First-principles data

crystal	space group	system	functional	remark	result
gas-phase ligand exchange Mo((CH3)3CN)2Cl2 + SiH3N(CH3)2 → Mo((CH3)3CN)2(N(CH3)2)Cl + SiH3Cl	-	-	transition-state theory with Eckart tunneling on PBE0-D3(BJ)//ωB97X-D3(BJ)	not checked against measurements	log10 rate constant (cm3 molecule-1 s-1, 100 °C, high-P limit) -18.2; log10 rate constant (cm3 molecule-1 s-1, 200 °C, high-P limit) -17.8; log10 rate constant (cm3 molecule-1 s-1, 300 °C, high-P limit) -17.5; log10 rate constant (cm3 molecule-1 s-1, 400 °C, high-P limit) -17.3
amorphous InGaZnO₄ surface with 6.9 OH groups per nm²	-	band of the bend of OH bonded to two Zn (mixed with the bend of OH bonded to Ga; bend of OH bonded to Al and Zn; the higher in wavenumber of 2 such; one mode per cell) at the reacting site after the step O-AlCl2* + H2O → O-AlCl(OH)* + HCl (earlier: AlCl3 monomer binds at O-H and loses Cl as HCl), supercell cross-section 1.2 nm²	GGA-PBEsol	not checked against measurements; one small patch, and a learned potential made the glass; the product may have lower forms; rough, from few k-points	absolute IR intensity A per cell (E ∥ surface, both directions summed) 23 km/mol
transition state of the first step in aqueous-phase Al-O cleavage of the Al₂O₃ model compound Al(OH)F(H₂O)-OAl(OH)₂(H₂O) by HF plus H₃O⁺	-	3 further explicit waters, etchant at 1 mol/L, its parts already together, a path on which the metal first binds the new group; at this point: Al-F forms	ωB97M-V/SMD//B3LYP-D4	-	WBI(Al–O_leaving) 0.44; intrinsic atomic orbital (IAO) charge on the Al center 1.56 e; intrinsic atomic orbital (IAO) charge of the departing oxygen -0.88 e; Al-F Wiberg bond order (forming bond) 0.12
CoFe	Pm-3m	in tension along [110], other stresses relaxed	GGA-PBEsol	past the first instability in PBEsol	net magnetic moment M per 2-atom cell at tensile strain ε = 15% 4.46 μB; net magnetic moment M per 2-atom cell at tensile strain ε = 17.5% 4.46 μB; net magnetic moment M per 2-atom cell at tensile strain ε = 20% 4.47 μB; net magnetic moment M per 2-atom cell at tensile strain ε = 22.5% 4.48 μB; net magnetic moment M per 2-atom cell at tensile strain ε = 25% 4.48 μB; net magnetic moment M per 2-atom cell at tensile strain ε = 27.5% 4.46 μB
the reaction AlH(CH3)2* → AlH(CH3)* + CH3* on Al-terminated Al3Ti(110) precovered with 3.6 CH3CH(CH3)O per nm²	-	1.4 nm² cell	RPBE//rev-vdW-DF2	the layer rearranges into a higher form than its reference, and a lower one may exist; only an estimate, as no saddle converged; the clean surface's value is doubtful	transition-state destabilization relative to the clean surface, both energies referenced to the gas (positive = less stable) 1.22 eV
zinc-blende ZnSe	F-43m	Al on Zn's site next to N on Se's site, charge 0, C3v symmetry, local vibrational mode: the highest of 4, shared by the defect's Al and N	RPBE at r2SCAN's lattice	-	ω_harm (64-site cell, 1 k-point) 677 cm-1
iridium	Fm3̄m	Co solute atom at the (111) surface, unreconstructed vicinal (332) surface, close-packed B-type steps (triangular microfacet), terrace width 12.5 Å, Co adatom in an fcc hollow site on the terrace, one per 8.1 Å of step length	GGA-PBEsol	not checked against measurements; on a coarse k-mesh	relative energy (lowest-energy terrace adatom site set to zero) 0.10 eV
Al3Hf	I4/mmm	free-standing 1.41 nm thick (112) film, D022 structure, 6 atomic layers, 300 K, current along [11-1]	RPBE on rescaled r2SCAN geometries	not checked against measurements	ballistic conductance per unit width 6.56 G₀/nm; ballistic Landauer conductance per cross-sectional area G/A 0.356 ×10¹⁵ S/m²; specific ballistic conductance (G/A) divided by its bulk value 0.752; CRTA conductivity divided by the bulk value at identical τ 0.451
amorphous Ga-Zn oxide (Ga:Zn = 1:5)	-	Zn atom (with a share of the trapped electrons; neighbours O at 1.95 and 2.13 Å; H at 1.64 Å; nearest metal Zn at 2.40 Å; 1.6 Å from the defect) at an O vacancy holding one H (charge -1; as H on metal; the missing O was bonded to 1 Ga and 3 Zn; nearest metals Zn at 1.6 Å, Zn at 2.2 Å, Zn at 2.2 Å, Ga at 2.3 Å and Zn at 3.3 Å)	r²SCAN	not checked against measurements; a learned potential made the glass; it may ionize in a larger cell; metals trap two of the electrons, and in HSE06 such forms are almost never as stable as charge +1; without the cell's charged background, about 0.2 eV higher per unit of positive charge; with the core hole its sign may differ	Zn 1s binding energy shift in the initial-state approximation, relative to the Zn mean in the pristine film 1.07 eV; initial-state contribution to the Zn 1s binding energy shift, referenced to the same atom with no defect present 1.04 eV
the aqueous reaction S(O)2(OH)(OOH) + GeH(OH)2(GeH3) → H2SO4 + GeH(OH)2(OGeH3)	-	undissociated molecules at 1 mol/L in pure water, no explicit solvent	LC-ωPBE-D3(BJ)/SMD//B3LYP-D4	checked against only a few measurements	reaction Gibbs energy ΔrG at 25 °C -398.4 kJ/mol
(001)-oriented polar orthorhombic Hf₀.₅Zr₀.₅O₂ (space group Pca2_1) between short-circuited titanium-terminated TiN(111) electrodes	-	8 cation planes thick, ordered alloy, rock-salt TiN strained to fit the film, abrupt single-domain model, polarization counted from cubic fluorite, polarized from bottom to top, with one added H atom in the bottom electrode, one per 79 Å², neutral cell	PBEsol with a finer k-mesh on r2SCAN+rVV10 geometries	not checked against measurements; the film became distorted at an interface	E_f of the added H vs. H₂ at 0 K (uncorrected) 1.86 eV
Si0.5Ge0.5(100)-(2×1), with one F on each dimer atom	-	etch step (*Ge)2(*GeF)SiF + F2(g) → (*Ge)(*GeF)SiF2 + *GeF (F2 breaking the Si-Ge back bond), at the Si that starts bonded to F at 1.59, Ge at 2.38, Ge at 2.38 and Ge at 2.46 Å, whose 2.38 Å bond breaks, 1.22 nm² cell	r2SCAN+rVV10	one random arrangement of the alloy	change in supercell dipole along the outward surface normal, from the pre-reaction surface to the post-reaction surface free of gaseous products -0.06 e Å